Simulation summary

| formula | space group | system | theory | remark | result | experimental value |
|---|---|---|---|---|---|---|
| RbYO2 | P6_3/mmc | - | DFT (r2SCAN) | - | formation energy -2.96 eV/atom | - |
| BaMg2Bi2 | P-3m1 | - | r2SCAN+rVV10 | - | mass per unit volume 5.93 g/cm³; energy above the convex hull of competing phases -98 meV atom⁻¹; cohesive energy per atom 2.98 eV/atom | density = 5.95 g/cm³ (Al2CaSi2 type, X-ray density) |
| 2H-copper gallium oxide | - | - | r2SCAN+rVV10 | - | formation energy -1.55 eV/atom | - |
| TiSiSe | I4/mmm | - | r2SCAN+rVV10 | the magnetic order is undecided | maximum local magnetic moment 0.15 μB; saturation magnetization 0.04 T; Fermi-level spin polarization magnitude 55 %; E(lowest non-FM order) − E(FM) 1 meV per magnetic atom | - |
| InAlS2 | C2/c | - | hybrid DFT (HSE06) | - | calculated smallest valence-to-conduction band separation at the same k-point 1.17 eV | - |
| GdB2C2 | P4/mbm | - | DFT (r2SCAN) | - | mass per unit volume 6.44 g/cm³; energy above the convex hull of competing phases -69 meV atom⁻¹; cohesive energy per atom 6.84 eV/atom; density of states at the Fermi level 0.18 per eV per atom | - |
| Cs2Mg2(SO4)3 | P6_3 | - | NEVPT2 | - | position of the ³T_2(³F) band of Ni²⁺ 0.63 eV; E(³T_1(F)) of Ni²⁺ 1.08 eV; E(³T_1(P)) of Ni²⁺ 2.86 eV | - |
| ScTaNi2P2 | Pmn2_1 | - | DFT (r2SCAN) | - | mass per unit volume 8.52 g/cm³; energy above the convex hull of competing phases 44 meV atom⁻¹; cohesive energy per atom 5.69 eV/atom; density of states at the Fermi level 0.41 per eV per atom | - |
| SmTh2Al6 | P6/mmm | H(i) defect | DFT (r2SCAN) | 4f moments left out | H binding energy (one added atom) 0.35 eV; volume change on inserting one H atom -1.1 Å³; ΔM_tot of the cell on adding one H atom 0.00 μB | - |
| liberite (lithium beryllium silicate) | - | - | G0W0 with the Bethe-Salpeter equation (from r2SCAN) | estimated for the indirect exciton, with the direct one at 8.99 eV | calculated optical gap E_opt from G_0W_0 plus the Bethe-Salpeter equation 8.70 eV | - |
| GaAs grown at 1000 °C (anion share 0.4) with Be at a doping level of 10^18.35 cm⁻³ | - | - | VASP (PBEsol with hybrid band edges) | - | common logarithm of the number of holes per cubic centimeter 18.35; log₁₀ of the concentration of compensating charges in cm⁻³ 15.08; chemical potential excess over saturation -0.940 eV | - |
| LaRu3Si2 (20-21) surface | P6/mmm | - | DFT-PBE | - | surface formation energy 1.65 J m-2 | - |